## rhombohedral CaIr2RhAl4 in R-3m, (10-10) surface plane, 4.9 Å thin film
DFT-LDA results
WF: 3.57 eV

## orthorhombic Ga3Al2P4Sb in Imm2, (010) surface plane, 5.9 Å thin film
MVS results
remark: doubtful
WF: 5.10 eV

## tetragonal ordered Hf0.5Ti1.5Cu in P4mm, (110) surface plane, 6.3 Å thin film
DFT (PBEsol) results
WF: 3.99 eV

## MnFe6Al5, slab cut parallel to the (010) plane, ~12 Å thick ({110} of the parent cubic lattice), outermost Al replaced by Mg
r2SCAN meta-GGA results
remark: doubtful
WF: 3.73 eV

## tetragonal PdTl2 in I4/mcm, (101) surface plane, 4.4 Å thin film
DFT (PBEsol) results
WF: 4.07 eV

## hexagonal Mg3Y3CuGe2 in P-62m, (10-10) surface plane, 6.2 Å thin film
DFT (PBEsol) results
WF: 3.14 eV

## tetragonal VO (vanadium(II) oxide) in P4/nmm, (100) surface plane, 9.8 Å thin film
HSE06 hybrid DFT results
remark: doubtful
WF: 2.85 eV

## monoclinic Zr2AlSi2 in C2/c, (010) surface plane, 10.4 Å thin film
r2SCAN+SOC results
WF: 3.76 eV

## tetragonal LaTaGe in P4/nmm, (100) surface plane, 6.1 Å thin film
HSEsol results
WF: 3.46 eV

## CaZnGa3, slab cut parallel to the (100) plane, approx. thickness 8 Å, Mg instead of the outermost Ca
HSE06 hybrid DFT results
remark: doubtful
WF: 4.22 eV

## Hf5NbFe4 in P4/mmm, (110) surface, 8.8 Å film
r2SCAN meta-GGA results
WF: 4.28 eV

## CoIn2 in I4/mcm, (101) surface, 10.5 Å film
r2SCAN meta-GGA results
WF: 4.37 eV

## Nb2VC2, slab cut parallel to the (001) plane, slab thickness of about 11 Å, indexed in the ordered cell, V atoms nearest the surface replaced with W
optB88-vdW results
WF: 3.82 eV

## tetragonal CaRhSiN in P4/nmm, (100) surface plane, 7.7 Å thin film
DFT (PBEsol) results
WF: 3.69 eV

## Pt4Pd4Zn in I4/mmm, (110) surface, 17.4 Å film
HLE17 results
WF: 5.79 eV

## tetragonal Ir2Pt in I4/mmm, (100) surface plane, 6.8 Å thin film
r2SCAN meta-GGA results
WF: 5.01 eV

## Au5Cu4, slab cut parallel to the (001) plane, approx. thickness 7 Å, Li instead of the outermost Au
r2SCAN meta-GGA results
remark: doubtful
WF: 3.29 eV

## tetragonal Ba4Mg3Ag in P4/mmm, (110) surface plane, 5.9 Å thin film
HSE06 hybrid DFT results
WF: 2.29 eV

## Rh2In9 in P21/c, (001) surface, 14.5 Å film
HSE06 hybrid DFT results
WF: 4.12 eV

## orthorhombic YAsS in Pnma, (010) surface plane, 9.4 Å thin film
DFT-LDA results
remark: doubtful
WF: 4.70 eV

## monoclinic Ag5Zn2Ga4 in C2/m, (100) surface plane, 9.2 Å thin film
DFT (PBEsol) results
WF: 4.50 eV

## cubic Mg3Gd in Fm-3m, (110) surface plane, 5.1 Å thin film
DFT (PBEsol) results
remark: not the ground state
WF: 3.44 eV

## cubic Rb2NaRuF6 in Fm-3m, (110) surface plane, 12.0 Å thin film
BEEF-vdW results
WF: 4.39 eV

## monoclinic Ba3Zn4Ge2 in C2/m, (010) surface plane, 8.8 Å thin film
SOGGA results
WF: 2.64 eV